Calculated properties

compound & space group & case & method & remark & result \\
\hline
Si(111), with one H on each top Si atom & - & etch step (*Si)Ge(OH)3 + HF(g) + H2O(g) → *SiH + GeF(OH)3(g) + H2O(g) (HF breaking the last Ge-Si back bond, with H2O as the proton's relay), 1.15 nm² cell & HSE06-D3(BJ)//r2SCAN+rVV10 & r2SCAN+rVV10 missed its lab check on barriers & intrinsic barrier from the adsorbed state 2.57 eV; E_TS − E_separated reactants 1.46 eV; energy barrier of the back reaction from the adsorbed products 2.07 eV \\
single Cu atom adsorbed on a two-monolayer pseudomorphic Cu film on Ru(0001) & - & - & transition-state theory on r2SCAN+rVV10 & not checked against measurements; the added element's arrangement is assumed; only a scale, as the barrier is under 3 kT & per-path rate constant for hopping in the lowest-barrier direction at 25 °C 5.6e+11 s⁻¹; per-path rate constant for hopping in the lowest-barrier direction at 100 °C 7.4e+11 s⁻¹; per-path rate constant for hopping in the lowest-barrier direction at 250 °C 1e+12 s⁻¹; per-path rate constant for hopping in the lowest-barrier direction at 400 °C 1.2e+12 s⁻¹ \\
beta-trisilicon tetranitride & - & Ti in an interstitial position, charge +1, spin 3/2, about S6 symmetry, nucleus: Si with 4 N at 1.73 to 1.74 Å, 4.53 Å from the atom with the most spin, mean of 6 alike & PBEsol on HSE06 geometries & - & N↑ − N↓ in the atom's Voronoi cell 0.004 electrons \\
4H-carborundum & P6_3mc & Al incorporated on the Si sublattice, 4H polytype, hexagonal (h) Si site, charge -1, no free-carrier scattering, 1e20 defects/cm³, averaged over directions & PBEsol (partly with r2SCAN force constants) + T-matrix and Boltzmann transport & the same calculation in r2SCAN missed its lab check on dopants that give free carriers; the defect's scattering is probably a little low & loss of lattice thermal conductivity (LTC) at room temperature 11 %; extra thermal resistivity at room temperature 0.28 m K/kW \\
baddeleyite-type hafnium(IV) oxide & - & N incorporated on the O sublattice next to N incorporated on the O sublattice, charge +1, spin 1/2, on the O site with 3 Hf at a mean 2.08 Å and the O site with 3 Hf at a mean 2.08 Å, about C1 symmetry, nucleus: Hf with 6 O at 2.04 to 2.26 Å and 1 N at 2.19 Å, 3.04 Å from the atom with the most spin & r2SCAN on HSE06 geometries & - & N↑ − N↓ in the atom's Voronoi cell 0.037 electrons \\
F⁺ fragment ion production via e⁻ + CH2FO → HCHO + F⁺ + 2e⁻ in the gas phase & - & parent molecule: fluoromethoxy radical & PBE0-D3(BJ)//ωB97X-D3(BJ) & not checked against measurements & minimum energy thermochemically required for the reaction at 0 K 19.48 eV \\
CsCl-type RuAl(110) / 4 atomic planes of hcp Ru(0001) / CsCl-type RuAl(110) junction & - & listed from the bottom up, matched at 5:10:5 surface cells, strained by up to 3.2%, close-packed rows parallel & DFT (r2SCAN) & an idealized interface & interlayer spacing (between the lower RuAl and the Ru) 2.23 Å; closest Al–Ru contact between the ruthenium layer and the RuAl below it 2.63 Å; shortest Ru-Ru distance (between the lower RuAl and the Ru) 2.55 Å \\
gas-phase reaction SiH(CH3)3 → Si(CH3)2 + CH4 & - & - & PBE0-D3(BJ) & - & modulus of the imaginary harmonic frequency of the transition structure 1212 cm-1; stretched Si-C bond length in the TS geometry (bond breaking) 2.23 Å; stretched Si-H bond length in the TS geometry (bond breaking) 1.523 Å; carbon-hydrogen distance in the activated complex (bond being formed) 1.485 Å \\
a-SiO2 (4.1 OH/nm²) & - & band of the bend of OH bonded to Si (the highest in wavenumber of 4 such; one mode per cell) at the reacting site before the step O-H* + Hf(NEtMe)4 → O-Hf(NEtMe)3* + HNEtMe, 1.5 nm² cell & DFT (PBEsol) & such values missed their lab check in r2SCAN+rVV10; one small patch, and a learned potential made the glass & harmonic frequency 1176 cm-1 \\
adsorbate-free Si(001)-(2×1) with one P atom immediately below the reaction site & - & reaction Si2H6(g) → Si2H5* + H* (dissociative adsorption) at the two atoms of one dimer (bare Si and bare Si), 2.36 nm² cell & transition-state theory on rev-vdW-DF2//r2SCAN+rVV10 & r2SCAN+rVV10 missed its lab check on barriers & log10[k(800 °C)/s⁻¹], starting from the adsorbed state 10.6; log10[k(1000 °C)/s⁻¹], starting from the adsorbed state 10.9 \\
Ca and Ta co-doped wurtzite AlN (25% and 12.5% of cation sites, respectively) & - & stress-free, one quasi-random Al30Ca12Ta6N48 cell & r2SCAN+rVV10 & not checked against measurements & a-axis lattice parameter 3.316 Å; lattice parameter c 5.171 Å \\
the reaction PH* → H* + P* on Al/Co-terminated CoAl(110) & - & - & RPBE//rev-vdW-DF2 & the saddle is mainly another motion than the bond's breaking & forward activation barrier from the adsorbed reactant 0.39 eV \\
amorphous InGaZnO4 & - & In atom (bonded to 6 O; 2.92 Å from the defect) at interstitial H (charge +1; as a hydroxyl; nearest metals Ga at 2.5 Å, Zn at 2.5 Å, Zn at 2.7 Å, Ga at 2.7 Å and Ga at 2.8 Å) & HSE06 on r2SCAN geometries & such values missed their lab check, which had only other elements; a learned potential made the glass; includes a lasting rearrangement of the glass & ¹¹⁵In quadrupole coupling C_Q (eQV_zz/h) 220 MHz \\
CHF2O + CH3 dissociation channel of the isolated CHF2OCH3 molecule & - & parent molecule: difluoromethyl methyl ether & PBE0-D3(BJ)//ωB97X-D3(BJ) & not checked against measurements & bond dissociation energy (BDE) at 0 K 3.73 eV \\
a single Cu adatom on W(110) with Mn in a quarter of its top layer & - & - & r2SCAN+rVV10 & this method missed its lab check on metal adatoms; the added element's arrangement is assumed & E_ads (vs. isolated atom, negative = bound) -3.904 eV \\
electron-impact ion-pair formation from gas-phase ZrCl(NH2) giving Zr(NH2)⁺ and Cl⁻ & - & - & ωB97M-V//ωB97X-D3(BJ) & not checked against measurements; a ground state's spin is unsure & minimum energy thermochemically required for the reaction at 0 K 7.61 eV \\
gallium mononitride & - & O in an interstitial position, charge -1, spin 1/2, about Cs symmetry, nucleus: Ga with 4 N at 1.83 to 1.97 Å, 1.83 Å from the atom with the most spin & PBEsol on HSE06 geometries & this charge is never the stable one; the isotropic part lacks core polarization & ⁶⁹Ga isotropic hyperfine coupling -73.6 MHz; ⁶⁹Ga anisotropic hyperfine parameter b (A∥ = a + 2b) 3.57 MHz \\
columbium & Im-3m & one oxygen atom captured by a single vacancy, O next to 5 Nb, including the vacancy's formation, O taken from O2 gas & DFT (r2SCAN) & not checked against measurements & solution energy without ZPE correction -2.24 eV; ZPE-corrected solution energy -2.21 eV \\
Ru in place of one Si atom in the top plane of the Si-terminated PtSi(011) surface & - & axes b < a < c, Ru relaxes off the site & r2SCAN+rVV10 on rescaled rev-vdW-DF2 geometries & the same calculation in rev-vdW-DF2 missed its lab check on pure metals & E_sub (Ru replacing Si, solid Ru and Si as references) 2.33 eV; segregation energy relative to the equivalent site 5.1 Å below the surface (negative if this site is favored) -0.31 eV \\
amorphous In-Ga-Zn-O (In:Ga:Zn = 2:2:1) & - & nearest metal to an H on metal at interstitial H (charge -1) & HSE06 ΔSCF on r2SCAN geometries & not checked against measurements; a learned potential made the glass; without the cell's charged background, about 0.2 eV higher per unit of positive charge; some sites aren't minima in HSE06; some sites include a lasting rearrangement of the glass; most sites probably have a lower form & average In 3d binding energy shift for 15 sites occupied by In, with respect to the In average in the defect-free film -0.18 eV; lowest shift in In 3d core-electron binding energy (ΔCEBE) among 15 indium sites, measured from the indium mean in the defect-free film -0.68 eV; In 3d BE shift vs. the defect-free film's In mean (highest of 15 sites occupied by In) 0.44 eV; ΔE_B(In 3d) averaged over the 5 sites with a first coordination shell of 4 O and 1 H, measured from the mean In value in the film without defects -0.27 eV; ΔE_B(In 3d) averaged over the 8 sites with a first coordination shell of 5 O and 1 H, measured from the mean In value in the film without defects -0.17 eV \\
an isolated pair of neutral Ar and In atoms & - & lowest electronic state found, classical scattering by the repulsive part of the potential, by centre-of-mass energy & scalar-relativistic LDA & not checked against measurements & diffusion cross section at 100 eV 4.37 Å²; diffusion cross section at 300 eV 2.57 Å²; diffusion cross section at 1000 eV 1.35 Å²; diffusion cross section at 3000 eV 0.663 Å² \\
the gas-phase ion-pair formation e⁻ + EtCHO → CH2CHO⁻ + CH3⁺ + e⁻ & - & parent molecule: propanal & r2SCAN-D4//ωB97X-D3(BJ) & not checked against measurements & minimum energy thermochemically required for the reaction at 0 K 11.62 eV \\
dissociative electron attachment to gas-phase CBrI2 yielding CBrI⁻ + I & - & - & r2SCAN-D4//ωB97X-D3(BJ) & not checked against measurements & minimum energy thermochemically required for the reaction at 0 K -0.33 eV \\
gaseous MoCl3(OMe) & - & name: trichloro(methoxo)molybdenum & ωB97X-D3(BJ) & - & largest chlorine–molybdenum–oxygen bond angle 113 degrees \\
isolated Ta atom on a suspended pristine 1H-MoS2 monolayer & - & - & r2SCAN+rVV10 & not checked against measurements; a trap on the path costs more to leave & trans-sheet penetration energy barrier measured from the as-landed position 1.88 eV \\
Σ13 (111) twist grain boundary in fcc Ir & - & - & LAK + Landauer transport & the same calculation in r2SCAN missed its lab check & resistance-area product 0.439 fΩ m²; average reflection probability R 44.9 %; Landauer conductance divided by cross-sectional area 1.023 ×10¹⁵ S/m² \\
the gas-phase dissociative ionization e⁻ + BMe3(NH3) → BMe2(NH3)⁺ + CH3 + 2 e⁻ & - & - & PBE0-D3(BJ)//ωB97X-D3(BJ) & not checked against measurements & minimum energy thermochemically required for the reaction at 0 K 8.61 eV \\
overlayer of F atoms on the mixed Si/Ti termination of C54-type TiSi2(131) (axes chosen so that a < b < c) & - & 1.11 nm² cell & optB88-vdW//rev-vdW-DF2 & not checked against measurements; the surface itself rearranges; at best metastable in rev-vdW-DF2 & average formation energy per adsorbate at a coverage of 16.3 nm⁻², relative to gas-phase F2 -3.81 eV \\
two H trapped at one O vacancy in amorphous In–Ga–Zn–O with an In:Ga:Zn cation ratio of 5:1:6 & - & mean over sites & HSE06 (relaxed in HSE06) + transition-state theory with r2SCAN prefactors & a learned potential made the glass; not checked against measurements; a larger cell would probably lower r2SCAN's barrier at some sites & common logarithm of the lowest-barrier rate per second for two H on metal sites combining into H2, q = 0, 100 °C -5.4; common logarithm of the lowest-barrier rate per second for two H on metal sites combining into H2, q = 0, 250 °C 0.0; common logarithm of the lowest-barrier rate per second for two H on metal sites combining into H2, q = 0, 400 °C 3.0 \\
wurtzite AlN & P63mc & interstitial Ga, in the lowest form on its migration path & hybrid DFT (HSE06) & a rival form or path lies close; not checked against measurements & lowest eigenvalue of the elastic dipole tensor in charge state +1, with the Fermi level at the VBM (positive for lattice expansion) 8.8 eV; middle principal elastic dipole moment at charge +1, Fermi level at VBM (sign convention: positive expands the crystal) 17.5 eV; elastic dipole tensor, max. principal value (q = +1, E_F at VBM, > 0 for expansion) 39.3 eV \\
LaF3(0001) & - & reaction La* + 3 F* + 3 Zn(C2H5)2(g) → La vacancy + La(C2H5)3(g) + 3 ZnF(C2H5)(g) at a top La atom (originally bonded to 9 F), 1.33 nm² cell & ωB97M-V//r2SCAN+rVV10 & r2SCAN+rVV10 missed its lab check on which materials etch & overall reaction energy per atom removed 11.08 eV \\
w-AlN:Sc with Sc at 8.33% of cation sites & - & (0001) film at +2% biaxial strain, one quasi-random Al44Sc4N48 cell, uniform polarization reversal through the layered hexagonal structure & DFT (PBEsol) & not checked against measurements & activation barrier for ferroelectric switching 199.0 meV per formula unit; energy of the switched state relative to the initial state, with the dopant sites unchanged 0.0 meV per formula unit \\